r2SCAN+SOC gives the (100) surface of Mg4Sn3 in Immm (8.1 Å film) (remark: doubtful: it includes the strain energy of another functional's geometry) a surface energy per unit area of 0.62 J/m^2.
HISS predicts that a neutral $\mathrm{Xe_{i}}$ center in BaMgAgGa in R3m, no. 160 (supercell size: 32 atoms) has a density of states within about 0.4 eV of the Fermi energy of 0.422 states/eV per atom.
PBEsol gives a neutral $\mathrm{In_{i}}$ center in BaMg$_4$In$_8$ in C2/m, no. 12 (26-atom supercell, elemental reference states) (remark: doubtful) a formation energy E$_f$ of 1.36 eV.
PBEsol predicts that RbKZnSi in Amm2, no. 38 has a volume per atom of 31.4 Å³ per atom.
r2SCAN gives NaSr$_3$Sb$_2$H in Immm, no. 71 a m$_e$* of 0.69 m_e.
r2SCAN predicts that a neutral $\mathrm{V_{Al}}$ center in ordered FeGa$_{0.5}$Al$_{0.5}$ in Fm-3m, no. 225 (supercell size: 32 atoms) (remark: doubtful) has a cell spin magnetic moment of 34.75 Bohr magnetons.
TASK predicts that a (11-20)-oriented surface of RbMgIrCl$_6$ in P312, no. 149 (9.4 Å thick) has an electron affinity (EA) of 4.84 eV.
LDA gives a neutral $\mathrm{V_{Ta}}$ center (next to 5 Se and 1 Te) in Ta$_2$Mo$_2$Se$_5$Te$_3$ in P1, no. 1 (supercell size: 24 atoms) a density of states within about 0.4 eV of the Fermi energy of 0.324 states/eV per atom.
r2SCAN+rVV10 gives a (110)-oriented surface of Ti$_4$FeRh in P4/mmm, no. 123 (8.5 Å thick) an E$_{vac}$ − E$_F$ of 4.30 eV.
r2SCAN-L predicts that Pt substituting for Pd (site 1 of 5) in Pd14ZnAl in P4/mmm (1 in 28) (remark: doubtful: it includes the strain energy of another functional's geometry) has a substitution energy E$_{sub}$ of -0.01 eV.
r2SCAN gives Sc$_2$In$_2$GaN$_5$ in Immm, no. 71 a calculated min. direct gap of 1.416 eV.
r2SCAN predicts that a (100)-oriented surface of Ni$_4$Cu$_3$Al in I4/mmm, no. 139 (9.0 Å thick) has an avg. NN distance r$_{NN}$ of 2.429 angstrom, an extent of the slab's atomic coordinates along the surface normal of 7.336 angstrom and a shortest interatomic contact of 2.390 angstrom.
r2SCAN gives CoFCl in P21/m a maximum local spin moment of 2.632 Bohr magnetons.
LDA (VWN) gives Ta$_2$Co$_2$AlSb in I-42d, no. 122 a direction-averaged hole mass m$_h$ (harmonic mean) of 0.567 m_e.
SevenNet-l3i5 (machine-learned potential) gives a neutral $\mathrm{In_{Mg}}$ center in SrMg$_2$In$_9$ in P4/mmm, no. 123 (24-atom supercell, elemental reference states) a formation energy E$_f$ of 0.23 eV.
LDA gives MgCd$_2$ZnTe$_3$S in Cm, no. 8 a direction-averaged hole mass m$_h$ (harmonic mean) of 0.244 m_e.
r2SCAN+D3(BJ) predicts that a (001)-oriented surface of V$_5$Se$_2$S$_2$ in C2/m, no. 12 (6.4 Å thick) (remark: doubtful) has a net spin moment of 0.47 μ_B/atom.
r2SCAN predicts that Sn substituting for In in Cu4In in C2/c (1 in 6) has a density of states within about 0.4 eV of the Fermi energy of 0.283 states/eV per atom.
PBEsol+DMFT predicts that Rh$_3$Zn in I4/mmm, no. 139 has a largest lasting magnetic moment of any d shell in the paramagnetic regime of 0.093 Bohr magnetons and a largest instantaneous d-electron local moment of 1.243 Bohr magnetons.
HSE06 gives a (110)-oriented surface of Cs$_2$S in Pnma, no. 62 (13.5 Å thick) a surface energy per unit area of 0.17 J/m^2.
r2SCAN predicts that a $\mathrm{Cd_{Ga}}$ center in Ca$_5$PdGa$_2$ in Fmmm, no. 69 (1/8 substitution) (remark: doubtful: it includes the strain energy of another functional's geometry) has a substitution energy E$_{sub}$ of 0.52 eV.
HSE06 gives Cs$_3$RbBr$_4$F$_4$ in Amm2, no. 38 a volume per atom of 30.8 Å³ per atom.
WC predicts that a (001)-oriented surface of CeScSi in I4/mmm, no. 139 (7.8 Å thick) has a density of states within about 0.2 eV of the Fermi energy of 3.202 states/eV per atom, a spin polarization P close to the Fermi level of 71.68 % and a maximum local spin moment of 0.992 Bohr magnetons.
r2SCAN gives Ba$_2$SrMnS$_5$O in I4mm, no. 107 (remark: doubtful: it includes the strain energy of another functional's geometry) a mixing energy relative to Ba$_2$SrMnO$_6$ and Ba$_2$SrMnS$_6$ in the Fm-3m structure of -6.348 meV/atom.